Calculated properties

Mg<sub>2</sub>GeS<sub>4</sub> (I-42m)
functional: r²SCAN
mean Bader charge (Mg): 1.68 e
mean Bader charge (Ge): 1.46 e
mean Bader charge (S): -1.21 e

Fe2CuZn (Cmm2)
functional: r²SCAN
mean Bader charge (Fe): 0.09 e
mean Bader charge (Cu): -0.18 e
mean Bader charge (Zn): 0.00 e

Cs<sub>4</sub>HClF<sub>2</sub> (P2/m)
functional: r²SCAN+rVV10
mean Bader charge (Cs): 0.85 e
mean Bader charge (H): -0.77 e
mean Bader charge (Cl): -0.84 e
mean Bader charge (F): -0.89 e

K2Cu2IrO6 (R-3m)
functional: r²SCAN+U
mean Bader charge (K): 0.86 e
mean Bader charge (Cu): 0.96 e
mean Bader charge (Ir): 2.33 e
mean Bader charge (O): -1.00 e

SnNiBi<sub>2</sub>O<sub>6</sub> (P2<sub>1</sub>/c)
functional: r²SCAN+U
mean Bader charge (Bi): 1.95 e
mean Bader charge (Ni): 1.35 e
mean Bader charge (Sn): 2.52 e
mean Bader charge (O): -1.30 e

Tl2VCl6 (I4/mmm)
functional: r²SCAN+U+rVV10
mean Bader charge (Tl): 0.81 e
mean Bader charge (V): 1.94 e
mean Bader charge (Cl): -0.59 e

Sc4BiPSe2 (P2/m)
functional: r²SCAN
mean Bader charge (Sc): 1.62 e
mean Bader charge (Bi): -1.51 e
mean Bader charge (P): -1.98 e
mean Bader charge (Se): -1.49 e

CrTiB<sub>2</sub> (Amm2)
functional: r²SCAN
mean Bader charge (Ti): 1.45 e
mean Bader charge (Cr): 0.60 e
mean Bader charge (B): -1.02 e

VRhSe<sub>4</sub> (Pmn2<sub>1</sub>)
functional: r²SCAN+rVV10
mean Bader charge (Rh): 0.23 e
mean Bader charge (V): 1.41 e
mean Bader charge (Se): -0.41 e

Al<sub>2</sub>Ag<sub>10</sub>Sr (Fmmm)
functional: r²SCAN
mean Bader charge (Sr): 1.42 e
mean Bader charge (Ag): -0.33 e
mean Bader charge (Al): 0.93 e

Ag<sub>5</sub>LuRa<sub>2</sub>S<sub>6</sub> (C2/m)
functional: r²SCAN
mean Bader charge (Ag): 0.34 e
mean Bader charge (Ra): 1.52 e
mean Bader charge (Lu): 2.01 e
mean Bader charge (S): -1.12 e

CoGa5Tb (P4/mmm, no. 123)
functional: r²SCAN
mean Bader charge (Tb): 1.34 e
mean Bader charge (Co): -0.56 e
mean Bader charge (Ga): -0.15 e

Zr5GaBi3 (P63/mcm)
functional: r²SCAN
mean Bader charge (Zr): 1.09 e
mean Bader charge (Ga): -1.25 e
mean Bader charge (Bi): -1.41 e

SrMnRhP2 (I-4m2)
functional: r²SCAN
mean Bader charge (Sr): 1.44 e
mean Bader charge (Mn): 0.80 e
mean Bader charge (Rh): -0.39 e
mean Bader charge (P): -0.93 e

Cu<sub>3</sub>Rh<sub>4</sub>Sb (I4/mmm)
functional: r²SCAN
mean Bader charge (Rh): -0.35 e
mean Bader charge (Cu): 0.22 e
mean Bader charge (Sb): 0.74 e

SrIn2Al2 (I4/mmm)
functional: r²SCAN
mean Bader charge (Sr): 1.39 e
mean Bader charge (In): -1.16 e
mean Bader charge (Al): 0.46 e

V4SiSb2 (I4/mcm)
functional: r²SCAN
mean Bader charge (V): 0.80 e
mean Bader charge (Si): -1.24 e
mean Bader charge (Sb): -0.97 e

Rb<sub>3</sub>SiTe<sub>3</sub> (C2/m)
functional: r²SCAN+rVV10
mean Bader charge (Rb): 0.78 e
mean Bader charge (Si): 0.74 e
mean Bader charge (Te): -1.03 e

MgLa<sub>2</sub>Sr (Immm)
functional: r²SCAN
mean Bader charge (Sr): 1.11 e
mean Bader charge (La): -0.10 e
mean Bader charge (Mg): -0.91 e

Ti<sub>2</sub>S<sub>3</sub> (Cc)
functional: r²SCAN
mean Bader charge (Ti): 1.71 e
mean Bader charge (S): -1.14 e

VCs<sub>2</sub>F<sub>4</sub> (I4/mmm)
functional: r²SCAN+U
mean Bader charge (Cs): 0.90 e
mean Bader charge (V): 1.61 e
mean Bader charge (F): -0.85 e

Rh<sub>14</sub>FeV (P4/mmm)
functional: r²SCAN
mean Bader charge (V): 1.29 e
mean Bader charge (Fe): 0.78 e
mean Bader charge (Rh): -0.15 e

In<sub>2</sub>TaTi<sub>3</sub> (P4/mmm)
functional: r²SCAN
mean Bader charge (Ti): 0.91 e
mean Bader charge (Ta): -0.87 e
mean Bader charge (In): -0.93 e

ZnAuNb (I4mm)
functional: r²SCAN
mean Bader charge (Nb): 0.84 e
mean Bader charge (Au): -0.80 e
mean Bader charge (Zn): -0.04 e